DFT results

gas-phase reaction Ru(cyclo[CHCHCHCHN])(EtCp) + Si(OH)3(Si(OH)3) → Ru(cyclo[CHCHCHCHN])(Si(OH)3) + Si(OH)3(cyclo[C(CH2CH3)CHCHCHCH]), second reactant: a molecular model of an oxygen vacancy, which is an Si-Si bond; surface modeled: silica by PW6B95-D3(BJ)//ωB97X-D3(BJ) (remark: not checked against measurements; the new group bends back onto the metal, which a surface may not allow) -> reaction enthalpy at 298 K 292.3 kJ/mol
gas-phase protolysis Ni(tmeda)Cl2 + H2O2 → Ni(tmeda)(OOH)Cl + HCl, tmeda: tetramethylethylenediamine by r2SCAN-D4//ωB97X-D3(BJ) (remark: the same calculation in ωB97M-V missed its lab check on transition metals' reaction enthalpies) -> reaction enthalpy at 298 K 62.8 kJ/mol
insertion channel of the gas-phase SiHCl + SiH₂Cl₂ reaction leading to SiH₂ClSiHCl₂ by r2SCAN-D4//ωB97X-D3(BJ) -> reaction enthalpy at 298 K -200.9 kJ/mol
metathesis reaction Zr(C₂H₅)Cl₃ + Zn(C₂H₅)₂ → Zr(C₂H₅)₂Cl₂ + Zn(C₂H₅)Cl in the gas phase by r2SCAN-D4//ωB97X-D3(BJ) (remark: not checked against measurements) -> reaction enthalpy at 298 K 37.1 kJ/mol